DD-PBE0 on HSE06 geometries run on beta-Si3N4 (space group P63/m), interstitial Fe, charge 0, spin 1, about S6 symmetry, nucleus: Fe with 6 N at 2.47 to 2.48 Å and 6 Si at 2.77 Å, part of the defect and with the most spin (remark: transition-metal guests' couplings missed their lab check; the orbital term is left out, and may be large) finished: ⁵⁷Fe Fermi contact coupling = -83.5 MHz, axial component T of the ⁵⁷Fe hyperfine tensor (A∥ = a_iso + 2T) = -1.26 MHz
PBEsol run on anion-substituted WZ Al₀.₆₇Sc₀.₃₃N ([As] = 4.17% of anions), stress-free, one quasi-random Al32Sc16N46As2 cell, single domain (remark: the same calculation in r2SCAN+rVV10 missed its lab check) finished: piezoelectric modulus d33 = 15.7 pm/V, piezoelectric modulus d31 = -5.8 pm/V, piezoelectric modulus d15 = -3.2 pm/V, effective thin-film piezoelectric constant d33,f, clamped in plane, along c = 9.59 pm/V
r2SCAN with semicore states run on glassy Ga₂O₃, O atom (bonded to 3 Ga at 1.87 to 1.99 Å), defect-free, quenched sample 3 (remark: such values missed their lab check; a learned potential made the glass) finished: electric quadrupole coupling constant C_Q of the O-17 nucleus = 4.61 MHz
transition-state theory on r2SCAN+rVV10 run on a single Ir adatom on Ir(111) with In in a quarter of its top layer (remark: not checked against measurements; the added element's arrangement is assumed; the prefactor is assumed, and may be tenfold off) finished: single-path rate of place exchange between adatom and surface atom at 25 °C = 1.2e-08 s⁻¹, single-path rate of place exchange between adatom and surface atom at 100 °C = 0.00012 s⁻¹, single-path rate of place exchange between adatom and surface atom at 250 °C = 4.8 s⁻¹, single-path rate of place exchange between adatom and surface atom at 400 °C = 1700 s⁻¹
r2SCAN ΔSCF on HSE06 geometries run on amorphous Al2O3 on amorphous InGa3Zn2O8, Ga atom (bonded to 4 O at 1.86 to 1.93 Å; 2.0 Å from the defect's centre; 0.9 Å into the amorphous Al2O3 from the interface) at an O vacancy with added 2 H (charge +2; 0.9 Å into the amorphous InGa3Zn2O8 from the interface) in a stack (remark: atoms' shifts narrowly missed their lab check; one small model of the interface; includes a wider rearrangement of the stack) finished: Ga 2p binding energy shift with respect to the same atom without the defect = 0.29 eV
r2SCAN+rVV10//rev-vdW-DF2 run on SiH₂I adsorbed on the Co/Si termination of CoSi(100) (remark: the same calculation in rev-vdW-DF2 missed its lab check; the slab's lower magnetic state isn't used) finished: formation energy relative to SiH₄(g), HI(g) and H₂(g) = -3.03 eV
rev-vdW-DF2 run on bond cleavage in SiCl₂SiCl₃* to yield SiCl₃* and SiCl₂* on the Si-terminated TiSi(210) slab (bulk cell with b < c < a) (remark: this method missed its lab check; an earlier saddle may be higher) finished: barrier height from the adsorbed reactant to the transition state = 0.53 eV
one-shot HSE06 on r2SCAN+rVV10 orbitals and geometries run on slab model of the monoclinic HfO₂ (001) surface (P21/c, free-standing, 6 cation layers), 2×1 cell, bare (remark: not checked against measurements; the k-mesh can miss a band edge) finished: ionisation energy (mean of both faces) = 8.17 eV, electron affinity E_vac − EC (avg. of both sides) = 2.78 eV, calculated bandgap (counting any surface states) = 5.4 eV
r2SCAN+rVV10 run on hydrogenated amorphous silicon carbide (SiC:H) with 42% H (modelled as Si40C44H60), reaction Si-H + HCl → Si-Cl + H2 of one molecule with one Si-H bond, at one 1.48 Å bond picked as typical, with the attacked Si bonded to H at 1.48, C at 1.92, C at 1.93 and C at 2.03 Å, and the leaving H to 1 Si, at the transition state (remark: the glass is a bond-switching model) finished: imaginary normal-mode frequency with the remainder of the glass matrix immobilized = 161 cm^-1, internuclear distance r between the attacked silicon and the leaving hydrogen = 2.27 Å, separation between the Si under attack and the incoming molecule's Cl = 3.21 Å, distance between the Cl of the molecule and the transferred H = 2.06 Å, internuclear distance r between the leaving and transferred H atoms = 0.77 Å
ωB97M-V//ωB97X-D3(BJ) run on OH⁻ + RhF fragmentation channel of gas-phase RhF(OH)⁻ (remark: not checked against measurements) finished: dissociation energy D_0 = 3.79 eV
a collision-limit estimate on ωB97M(2)//PBE0-D3(BJ) run on gas-phase reaction AlMe2Cl(AsH3) → AlMe2Cl + AsH3 (remark: not checked against measurements; at the collision or kT/h limit) finished: log10(k∞,max/s⁻¹) at 200 °C = 13.0
rev-vdW-DF2//r2SCAN+rVV10 run on F-substituted GaN(0001) (5.7 NH₂ replaced per nm², top Ga initially 75% NH₂-capped and 25% NH₃-capped), 1.05 nm² cell (remark: the polar slab has an unscreened field) finished: vacuum level shift relative to the unmodified surface, referenced to the electrostatic potential deep in the slab = 0.98 eV
RPBE//rev-vdW-DF2 run on the reaction CHCHCCHCH* → CHCHCCH* + CH* on Co/Si-terminated CoSi2(110) finished: barrier height from the adsorbed reactant to the transition state = 1.87 eV
HSE06 ΔSCF on r2SCAN geometries run on InGaZnO₄ (amorphous, quench rate = 270 K/ps), O atom (neighbours Ga at 1.91 Å (which has 4 O), Ga at 1.94 Å (5 O), In at 2.17 Å (4 O); 3.69 Å from the defect) at interstitial H (charge -1; as H on metal; nearest metals In at 1.8 Å, Zn at 2.1 Å, In at 2.8 Å, Ga at 3.1 Å and Zn at 3.3 Å) (remark: not checked against measurements; a learned potential made the glass; usually not the lowest form at this charge; includes a lasting rearrangement of the glass; without the cell's charged background, about 0.2 eV higher per unit of positive charge) finished: XPS chemical shift ΔEb of the O 1s level relative to its mean in the defect-free film = 0.02 eV
r2SCAN+rVV10 run on bare Rh(111) surface, Si atom (in C4H12N2Si; bonded to 2 N, and to 3 Rh of the surface) of reacted SiH2(NMe2)2 (split into C4H12N2Si (on Rh) and 2 × H (on Rh)), coverage 1.01 per nm² (remark: other products may be lower) finished: smallest bonded Si–N distance = 1.71 Å, maximum Si–N bond length = 1.81 Å, length of the shortest bond from silicon to surface rhodium = 2.29 Å, maximum Si–Rh bond distance to the substrate = 2.61 Å, height relative to the topmost heavy atom of the surface before adsorption = 1.9 Å
PBE0-D3(BJ)//ωB97X-D3(BJ) run on Ru⁺ + O + 2e⁻ channel of gas-phase RuO electron ionization (remark: not checked against measurements; includes a large, rough spin-orbit shift; an atom's spin-orbit lowering may be too small) finished: thermodynamic threshold energy at 0 K = 11.98 eV